First-principles data

* Mg2CdSe3 (Cc): r²SCAN and r²SCAN+rVV10 index of refraction for b-polarized light 2.194, index of refraction (polarization at polar angle 83° from z, azimuth 180° from x) 2.196, index of refraction (polarization at polar angle 7° from z, azimuth 0° from x) 2.200
* AlBa₂NdO₅ (P2₁, #4): r2SCAN index of refraction (polarization at polar angle 37° from z, azimuth 0° from x) 1.899, index of refraction for b-polarized light 1.923, index of refraction (polarization at polar angle 53° from z, azimuth 180° from x) 1.952
* O₈SiZr₃ (I4̄2m, #121): r2SCAN refractive index n⊥ for polarisation normal to c 2.172, index of refraction for c-polarized light 2.102
* F₅GaMg (C222₁, #20): r2SCAN na 1.448, index of refraction for b-polarized light 1.468, index of refraction for c-polarized light 1.460